First-principles data

elementary step SiH4* → SiH3* + H* on Si-covered Ru(0001) with 11.8 preadsorbed Si atoms per nm², 1.02 nm² cell | optB88-vdW//rev-vdW-DF2 (remark: the same calculation in rev-vdW-DF2 missed its lab check on clean surfaces' barriers; the surface itself rearranges; the layer rearranges into a lower form than its reference; the layer has a lower arrangement that the search missed) | reverse reaction barrier with respect to separately adsorbed products 1.70 eV
Si–O bond scission in adsorbed SiO on Mo(110) with a Si precoverage of 16.9 × 10^14 cm⁻², 1.12 nm² cell | RPBE//rev-vdW-DF2 (remark: the surface itself rearranges; the layer rearranges into a higher form than its reference, and a lower one may exist; the barrier may be too high, as the path starts above the reactants' lowest state) | reverse reaction barrier with respect to separately adsorbed products 0.88 eV
surface reaction HCOOH(ads) → HCO(ads) + OH(ads) on CO-covered Rh(111) (9.9 CO per nm²), 1.01 nm² cell | RPBE//rev-vdW-DF2 (remark: the barrier may be too high, as the path starts above the reactants' lowest state) | reverse reaction barrier with respect to separately adsorbed products 0.62 eV | ETS − E(gas-phase reactant) 2.19 eV
reaction NH* → H* + N* on Al/Ni-terminated NiAl(110) precovered with 10.7 O per nm², 0.94 nm² cell | optB88-vdW//rev-vdW-DF2 (remark: the same calculation in rev-vdW-DF2 missed its lab check on clean surfaces' barriers; the surface itself rearranges) | reverse reaction barrier with respect to separately adsorbed products 1.11 eV | transition-state energy relative to that on the clean surface, both referenced to the gas phase -0.47 eV
decomposition of SiClF* to SiCl* + F* over silicon-terminated C54 TiSi2(111) with additional preadsorbed silicon (17.6 atoms/nm²), 1.36 nm² cell | r²SCAN+rVV10//rev-vdW-DF2 (remark: the same calculation in rev-vdW-DF2 missed its lab check on clean surfaces' barriers; the surface itself rearranges; the layer rearranges into a lower form than its reference; an adsorbed state may be short-lived; the layer has a lower arrangement that the search missed; the search may have missed a lower arrangement of the layer) | reverse reaction barrier with respect to separately adsorbed products 0.85 eV